First-principles data

Formula, Space group, Method, Result
TiInTe₂, R3̄m, r2SCAN+rVV10, maximum local moment m_max 1.06 μB; μ0M 0.00 T; magnitude of the spin polarization at the Fermi level 0.00 %; ferromagnetic stabilization energy relative to the lowest competing magnetic order -6 meV per magnetic atom
ZnHf(011̄8) slab, R3̄m, DFT (r2SCAN), surface energy σ 1.9 J/m²
In₂Ir₂Tm₃Dy₅, F4̄3m, DFT (r2SCAN), average formation energy E_f for a vacancy set 2.03 eV
InZn₈LiSe₇S₃, P2/m, r2SCAN+rVV10, shear modulus of elasticity 24 GPa; E 62 GPa